crystal; space group; theory; resistivity times mean free path along worst axis [×10⁻¹⁶ Ω m²]
orthorhombic Al2 Cu1 Sr2; Immm; DFT (r2SCAN); 43.1